DFT results

Crystal & Symmetry & Case & Functional & Remark & Result \\
\hline
reconstructed OH-terminated a-Al$_2$O$_3$ surface & - & recoil ejection of Al(OH) from the surface, 17.14 eV recoil of Al(OH) as a whole along the outward surface normal, 3 Al-O bonds to the surface, Al 1.63 Å below the highest atom, 1.11 nm² cell, 0 K, single trajectory, departing fragment = kicked atoms plus any ligands still attached, minus any atoms that broke away & r2SCAN molecular dynamics & a learned potential made the glass & greatest force pulling the departing fragment back 6.79 eV/Å; rise of the departing fragment at the greatest force 1.36 Å \\
ordered GeSe$_{0.25}$S$_{0.75}$ & P-1 & substitutional Sn impurity at the Ge site, ordered-alloy cell, site 2i, S coordination number 3, mean interatomic distance to these S atoms 2.44 Å & HSE06 & - & distance from the Sn atom to its nearest neighbour, S (charge 0) 2.63 Å; displacement of the Sn atom from the lattice site (charge 0) 0.16 Å \\
aqueous cleavage of the Si-O bond of Si(OH)3-OC(O)CH3 (a cluster model of deposited SiO2) by HF with H3O⁺ & - & extra explicit H2O: 3, etchant: 1 mol/L, preassociated, mechanism: associative & LC-ωPBE-D3(BJ)/SMD//B3LYP-D4 & this method missed its lab check & Gibbs energy of the reactant complex relative to the separated reactants (25 °C) 25.0 kJ/mol; Gibbs energy of the first transition state relative to the separated reactants (Si-F forms and H transfer, 25 °C) 52.2 kJ/mol; Gibbs energy of the intermediate relative to the separated reactants (adduct, 25 °C) 14.1 kJ/mol; Gibbs energy of the product complex relative to the separated reactants (25 °C) -7.3 kJ/mol \\
the aqueous cleavage of the Si-O bond of Si(OSiH3)2(O⁻)-OSiH3 (a cluster model of SiO2 in an alkali) by water (helped by H3PO4) & - & 3 further explicit waters, etchant at 1 mol/L, associative path & PBE0-D3(BJ)/SMD//B3LYP-D4 & this method missed its lab check & Gibbs energy of the product complex relative to the separated reactants (25 °C) -41.7 kJ/mol \\
a-Sn-Zn-O (Sn:Zn = 1:1) containing an H_i defect & - & mean of the values at the individual sites & HSE06 (relaxed in HSE06) & a learned potential made the glass; not checked against measurements & lowest single-hop barrier (charge +1, the proton moves to another O) 0.69 eV \\
(101) face of α-cristobalite SiO$_2$, hydroxylated with 4.9 single silanols per nm², then loaded with 2.5 HF per nm² & - & one impact of a neutral 25 eV Ar atom, normal incidence, aim point 0.1 Å from the highest-lying Si, line–atom distances 0.65 Å (F, 0.4 Å above top) and 0.10 Å (Si, 1.1 Å below top), 0 K slab, depth = distance below the highest host atom, negative when above & r2SCAN molecular dynamics & the total energy wasn't well conserved; one trajectory, not a mean & gain in potential energy (at 1.2 fs) -0.01 eV; gain in potential energy (at 7.1 fs) 0.13 eV; gain in potential energy (at 13 fs) 1.72 eV; gain in potential energy (at 20.4 fs) 8.17 eV; gain in potential energy (at 30.8 fs) 4.88 eV; gain in potential energy (at 43.4 fs) 8.71 eV \\
amorphous Ga-Zn mixed oxide with a molar Ga-to-Zn ratio of 1:5 & - & O atom (neighbours Zn at 1.95 Å (which has 5 O), Zn at 1.98 Å (4 O), Zn at 1.99 Å (4 O), Zn at 2.02 Å (4 O)), defect-free quenched configuration #3, spectral broadening 1 eV, measured ZnO peak used as the energy calibration standard & LAK with a full core hole on r2SCAN geometries & not checked against measurements; a learned potential made the glass & peak cross-section of the O K-edge absorption (1st of 5 peaks) 0.83 Mb; peak cross-section of the O K-edge absorption (2nd of 5 peaks) 0.90 Mb; peak cross-section of the O K-edge absorption (3rd of 5 peaks) 0.68 Mb; peak cross-section of the O K-edge absorption (4th of 5 peaks) 0.61 Mb; peak cross-section of the O K-edge absorption (5th of 5 peaks) 0.41 Mb \\
(OH + H)/GaAs(110) at full coverage (one OH atop each surface Ga, one H atop each surface As) & - & gain peak (mostly the O-H stretch of OH bonded to Ga; the lower in wavenumber of 2 such) in the infrared difference spectrum (after less before, reacting groups only, field normal to the surface, 20 cm-1 line width) of the step O-H* + MoO2Cl2 → O-MoO2Cl* + HCl, 1.4 nm² supercell & r2SCAN+rVV10 & not checked against measurements; the product may have lower forms & infrared intensity gained (per cell, as that of one line of the same height) 8.4 km/mol \\
the gas-phase ligand exchange Ir(hfac)(CO)2 + BH3 → IrH(CO)2 + BH2OC(CF3)(CHC(CF3)(O)) & - & hfac: hexafluoroacetylacetonate & PBE0-D3(BJ)//ωB97X-D3(BJ) & not checked against measurements & transition-state enthalpy at 298 K (relative to the separated reactants, singlet path, step 2 of 2) -44.5 kJ/mol \\
monoclinic HfO$_2$(-111) hydroxylated to 2.3 bridged and 2.3 terminal OH groups/nm² & - & O atom (bonded to C and Hf, and to Hf of the surface; one of 2 alike) of intact adsorbed Hf(OiPr)4, coverage = 0.57/nm2 & r2SCAN ΔSCF on r2SCAN+rVV10 geometries & not checked against measurements & core-level O 1s binding-energy shift (relative to O bonded to C and Hf in gaseous Hf(OiPr)4) -0.16 eV; initial-state part of the O 1s shift (relative to O bonded to C and Hf in gaseous Hf(OiPr)4) 0.97 eV; final-state (screening) part of the O 1s shift (relative to O bonded to C and Hf in gaseous Hf(OiPr)4) -1.13 eV \\
unpassivated W(110) surface & - & reaction InMe3 → InMe2* + Me* (dissociative adsorption), surface cell area 1.13 nm² & RPBE//r2SCAN+rVV10 & not checked against measurements & reaction energy (from the separated reactants to the product, at the best site found) -1.60 eV \\
zinc blende ZnSe & F-43m & vacancy-N pair ($\mathrm{V_{Se}}$–$\mathrm{N_{Se}}$), charge -1, atom: Se with 4 Zn at 2.44 to 2.55 Å, 3.9 Å from the defect & HSE06 ΔSCF on r2SCAN geometries & such values missed their lab check, which had only other elements & core-level Se 3d binding-energy shift (relative to the perfect crystal) -0.41 eV \\
amorphous oxide with a metal composition of In:Ga:Zn = 5:1:3 & - & O atom (bonded to 1 In, 1 Ga and 1 Zn at 1.88 to 2.14 Å), pristine, quenched model 5 & r²SCAN & such values missed their lab check; a learned potential made the glass & quadrupole coupling C_Q of ¹⁷O 3.52 MHz; field-gradient asymmetry η 0.86 \\
Mo3Si & Pm-3n & In migration by the vacancy mechanism, on Mo's site, paired with a vacancy of Mo & r²SCAN & - & Bader charge of In (in the lowest state) 0.35 e; magnetic moment of In (in the lowest state) 0 μB; relaxation volume (in the lowest state) -0.8 Å³; shortest In-Si distance (in the lowest state) 2.68 Å; shortest In-Mo distance (in the lowest state) 2.87 Å \\
low-density amorphous InGaZnO$_4$ (5.24 g/cm³) & - & O atom (bonded to 2 In and 1 Zn; 3.53 Å from the defect) at an O vacancy with one H 2.6 Å away (charge -1; as H on metal; the missing O was bonded to 2 In and 2 Zn; the metals nearest to the vacant site are In at 1.6 Å, In at 2.0 Å, Zn at 2.2 Å, Zn at 2.3 Å and Ga at 3.4 Å) & r²SCAN & such values missed their lab check; a learned potential made the glass; metals trap two of the electrons, and in HSE06 such forms are almost never as stable as charge +1 & quadrupole coupling C_Q of ¹⁷O 5.27 MHz; field-gradient asymmetry η 0.59 \\
amorphous Ga-Zn mixed oxide with a molar Ga-to-Zn ratio of 2:1 & - & O atom (neighbours Ga at 1.83 Å (which has 4 O), Ga at 1.83 Å (3 O), Zn at 1.97 Å (4 O); 2.88 Å from the defect) at an O vacancy (charge +1; the missing O was bonded to 2 Ga and 1 Zn; nearest metals Ga at 1.9 Å, Zn at 2.5 Å, Zn at 2.9 Å, Ga at 3.2 Å and Ga at 3.5 Å) & LAK on r2SCAN geometries & not checked against measurements; a learned potential made the glass; this form is never the stable one in HSE06 & isotropic ¹⁷O hyperfine coupling -76.0 MHz; principal ¹⁷O hyperfine value (smallest in size) -62.0 MHz; principal ¹⁷O hyperfine value (middle in size) -63.0 MHz; principal ¹⁷O hyperfine value (largest in size) -104 MHz \\